Calculated properties

MoI₂F₆ in Fmm2 by DFT-r2SCAN => width of the clear window above the lowest plasmon 0.58 eV, chroma C* 7, lightness L* 49, redness a* -7, yellowness b* 3, least plasma energy over polarisations 0.19 eV
Ga₂ZnSe₄ in Pmm2 by DFT-r2SCAN => volume 24.5 Å³ per atom
AuTe₂Br in Cmcm by r2SCAN+rVV10 => density 7.67 g/cm³, energy above competing phases 50 meV/atom, cohesive energy 2.75 eV/atom
VLi₂P₂ in P3̄m1 by DFT-r2SCAN => theoretical band gap 0.00 eV
TiAgSmO₄ in P4̄2₁m by DFT-r2SCAN => energy of formation -2.81 eV per atom
Mg₂LiNaAs₂ in P4/nmm by r2SCAN+rVV10 => volume 21.2 Å³ per atom
spinel Rh₂ZnO₄, temperature: 300, mass of: O, mass: 48.0 by Boltzmann equation in r2SCAN, with O's mass set to 48 => share of the lattice thermal conductivity that is tunnelling between modes at 300 K by the Boltzmann equation in r2SCAN, with one element's mass changed 2 %, share of the heat-carrying phonons' scattering that is by four-phonon collisions at 300 K by the Boltzmann equation in r2SCAN, with one element's mass changed 4 %, free path beyond which half of the heat is carried at 300 K by the Boltzmann equation in r2SCAN, with one element's mass changed 121.0 nm
CuCaLi₇ in P4mm by DFT-r2SCAN => net moment 0.00 μB per atom
Cu₃La₃P₄ in I4̄3d by an optimally tuned hybrid with spin-orbit coupling => theoretical band gap 0.88 eV
PbClF in P6̄2m by r2SCAN+rVV10 (remark: without LO-TO splitting) => top optical phonon 271 cm⁻¹
Th₃O₄Br₄ in C2/m by DFT-r2SCAN => energy of formation -3.17 eV per atom
Ti₂ZrS₆ in R3̄ by r2SCAN+rVV10 => energy of formation -1.59 eV per atom